Simulation summary

Q: What does B3LYP-D4/C-PCM with no outer waters give for aqueous [Ru(HO2)(H2O)5]²⁺ (octahedral, doublet, ligand bound by 1 O, protonated at O; ligand, in any protonation state: peroxide)?
A: The Ru–O bond distance to the ligand is 1.885 Å, the shortest Ru–O(water) distance is 2.062 Å and the Ru–H2O bond length (max) is 2.125 Å.

Q: What does B3LYP-D4/C-PCM with no outer waters give for [Ru(NO3)2(H2O)4]⁺(aq) (octahedral, doublet, ligand bound by 2 O; ligand, in any protonation state: nitrate)?
A: The Ru–O bond distance to the ligand is 2.003 Å, the shortest Ru–O(water) distance is 2.047 Å and the Ru–H2O bond length (max) is 2.096 Å.